At the r2SCAN+U+rVV10 level, F₉Mn₂O₂ (C2/c, No. 15) shows an electron density of states mass of 22 m_e, an effective density of conduction states at 300 K of 2.6e+21 per cm³, a distance to the next conduction band of its spin of 0.00 eV, a hole density of states mass of 16 m_e, an effective density of valence states at 300 K of 1.6e+21 per cm³ and a distance to the next valence band of its spin of 0.00 eV.

According to r2SCAN, CaLuCuSeS2 (Cmcm) has an electron density of states mass of 0.96 m_e, an effective density of conduction states at 300 K of 2.4e+19 per cm³, a distance to the next conduction band of 0.36 eV, a hole mass of 1.0 m_e, a hole density of states mass of 2.0 m_e and an effective density of valence states at 300 K of 6.9e+19 per cm³.

At the r2SCAN+U level, EuNiO₆SrW (F4̄3m, No. 216) shows an electron density of states mass of 7.8 m_e, an effective density of conduction states at 300 K of 5.5e+20 per cm³, a distance to the next conduction band of its spin of 0.05 eV, a hole mass of 34 m_e, a hole density of states mass of 17 m_e and an effective density of valence states at 300 K of 1.7e+21 per cm³.

According to r2SCAN+rVV10, AsCsP₂Rb (Fmmm, No. 69) has an electron density of states mass of 0.59 m_e, an effective density of conduction states at 300 K of 1.1e+19 per cm³, a distance to the next conduction band of 0.34 eV, a hole mass of 0.90 m_e, a hole density of states mass of 0.97 m_e and an effective density of valence states at 300 K of 2.4e+19 per cm³.

According to r2SCAN+rVV10, C₆H₈FeN₈O₂S₂ (C2/c, No. 15) has an electron density of states mass of 9.4 m_e, an effective density of conduction states at 300 K of 7.2e+20 per cm³, a distance to the next conduction band of its spin of 0.00 eV, a distance to the conduction bottom of the other spin of 0.53 eV, a hole mass of 40 m_e and a hole density of states mass of 13 m_e.

At the r2SCAN level, Ga₂O₇Pt₂ (Fd3̄m, No. 227) shows an electron density of states mass of 2.3 m_e, an effective density of conduction states at 300 K of 8.5e+19 per cm³, a distance to the next conduction band of 0.15 eV, a hole mass of 3.4 m_e, a hole density of states mass of 6.2 m_e and an effective density of valence states at 300 K of 3.8e+20 per cm³.

According to r2SCAN, LiYOTe (P4/nmm) has an electron density of states mass of 1.9 m_e, an effective density of conduction states at 300 K of 6.5e+19 per cm³, a distance to the next conduction band of 0.00 eV, a hole mass of 0.52 m_e, a hole density of states mass of 2.6 m_e and an effective density of valence states at 300 K of 1e+20 per cm³.

At the r2SCAN+rVV10 level, C7H4FO5PZn2 (P21/c) shows an electron density of states mass of 13 m_e, an effective density of conduction states at 300 K of 1.1e+21 per cm³, a distance to the next conduction band of 0.00 eV, a hole mass of 5.3 m_e, a hole density of states mass of 6.5 m_e and an effective density of valence states at 300 K of 4.1e+20 per cm³.

At the r2SCAN+U level, BaCF₂MnO₃ (P6₃/m, No. 176) shows an electron density of states mass of 5.0 m_e, an effective density of conduction states at 300 K of 2.8e+20 per cm³, a distance to the next conduction band of its spin of 0.01 eV, a hole mass of 44 m_e, a hole density of states mass of 21 m_e and an effective density of valence states at 300 K of 2.4e+21 per cm³.

At the r2SCAN+rVV10 level, C₄H₁₈CaCl₂O₈ (C2/c, No. 15) shows an electron density of states mass of 0.75 m_e, an effective density of conduction states at 300 K of 1.6e+19 per cm³, a distance to the next conduction band of 0.94 eV, a hole mass of 18 m_e, a hole density of states mass of 14 m_e and an effective density of valence states at 300 K of 1.3e+21 per cm³.

At the r2SCAN+U level, F₂FeO₃W (Cmcm, No. 63) shows an electron density of states mass of 4.0 m_e, an effective density of conduction states at 300 K of 2e+20 per cm³, a distance to the next conduction band of its spin of 0.00 eV, a hole density of states mass of 28 m_e, an effective density of valence states at 300 K of 3.7e+21 per cm³ and a distance to the next valence band of its spin of 0.00 eV.

According to r2SCAN+rVV10, Ba₂Br₈Ce (C2/m, No. 12) has an electron density of states mass of 30 m_e, an effective density of conduction states at 300 K of 4.2e+21 per cm³, a distance to the next conduction band of 0.10 eV, a hole mass of 1.1 m_e, a hole density of states mass of 2.9 m_e and an effective density of valence states at 300 K of 1.2e+20 per cm³.

According to r2SCAN, cervantite (O₂Sb) has an electron density of states mass of 1.4 m_e, an effective density of conduction states at 300 K of 3.9e+19 per cm³, a distance to the next conduction band of 0.00 eV, a hole mass of 3.1 m_e, a hole density of states mass of 3.1 m_e and an effective density of valence states at 300 K of 1.4e+20 per cm³.

According to r2SCAN, Rb2Na2CmO4 (C2/m) has an electron density of states mass of 8.4 m_e, an effective density of conduction states at 300 K of 6.1e+20 per cm³, a distance to the next conduction band of its spin of 1.30 eV, a hole mass of 6.7 m_e, a hole density of states mass of 14 m_e and an effective density of valence states at 300 K of 1.3e+21 per cm³.

According to r2SCAN+rVV10, AtHYb (P4/nmm, No. 129) has an electron density of states mass of 0.75 m_e, an effective density of conduction states at 300 K of 1.6e+19 per cm³, a distance to the next conduction band of 0.00 eV and a distance to the next valence band of 0.00 eV.

At the r2SCAN+U level, ordered Ba₀.₁₂₅Sr₀.₈₇₅MoO₃ (P2, No. 3) shows an electron density of states mass of 6.0 m_e, an effective density of conduction states at 300 K of 3.7e+20 per cm³, a distance to the next conduction band of its spin of 0.00 eV, a hole mass of 2.0 m_e, a hole density of states mass of 4.0 m_e and an effective density of valence states at 300 K of 2e+20 per cm³.

At the r2SCAN+U level, Li₃NaNiO₆Te (C2, No. 5) shows an electron density of states mass of 0.58 m_e, an effective density of conduction states at 300 K of 1.1e+19 per cm³, a distance to the next conduction band of its spin of 0.91 eV, a hole mass of 8.4 m_e, a hole density of states mass of 10 m_e and an effective density of valence states at 300 K of 8e+20 per cm³.

According to r2SCAN, B₃O₉ScSr₃ (R3̄, No. 148) has an electron density of states mass of 16 m_e, an effective density of conduction states at 300 K of 1.6e+21 per cm³, a distance to the next conduction band of 0.00 eV, a hole mass of 8.1 m_e, a hole density of states mass of 15 m_e and an effective density of valence states at 300 K of 1.5e+21 per cm³.

At the r2SCAN+rVV10 level, Br₆InLi₂Na (R3, No. 146) shows an electron density of states mass of 0.66 m_e, an effective density of conduction states at 300 K of 1.3e+19 per cm³, a distance to the next conduction band of 3.03 eV, a hole mass of 4.1 m_e, a hole density of states mass of 9.8 m_e and an effective density of valence states at 300 K of 7.7e+20 per cm³.

At the r2SCAN+rVV10 level, Ag₂GeSTe₂ (Cmc2₁, No. 36) shows an electron density of states mass of 0.11 m_e, an effective density of conduction states at 300 K of 9.4e+17 per cm³, a distance to the next conduction band of 0.64 eV, a hole mass of 0.86 m_e, a hole density of states mass of 1.4 m_e and an effective density of valence states at 300 K of 4.2e+19 per cm³.

According to r2SCAN+rVV10, C₁₈H₁₈ClFeN (P1̄, No. 2) has an electron density of states mass of 11 m_e, an effective density of conduction states at 300 K of 9.3e+20 per cm³, a distance to the next conduction band of 0.05 eV, a hole density of states mass of 26 m_e, an effective density of valence states at 300 K of 3.4e+21 per cm³ and a distance to the next valence band of 0.00 eV.

According to r2SCAN, Al₂F₁₁Sr₂Tl (I4/mmm, No. 139) has an electron density of states mass of 4.8 m_e, an effective density of conduction states at 300 K of 2.7e+20 per cm³, a distance to the next conduction band of 0.93 eV, a hole mass of 17 m_e, a hole density of states mass of 24 m_e and an effective density of valence states at 300 K of 2.9e+21 per cm³.

According to r2SCAN+rVV10, Ag2HgSnTe2Se2 (C2) has an electron density of states mass of 0.073 m_e, an effective density of conduction states at 300 K of 5e+17 per cm³, a distance to the next conduction band of 1.92 eV, a hole mass of 0.68 m_e, a hole density of states mass of 1.2 m_e and an effective density of valence states at 300 K of 3.4e+19 per cm³.

According to r2SCAN, H₁₀Mg₃Na₄ (I4/mmm, No. 139) has an electron density of states mass of 1.1 m_e, an effective density of conduction states at 300 K of 3e+19 per cm³, a distance to the next conduction band of 0.34 eV, a hole mass of 1.1 m_e, a hole density of states mass of 2.1 m_e and an effective density of valence states at 300 K of 7.6e+19 per cm³.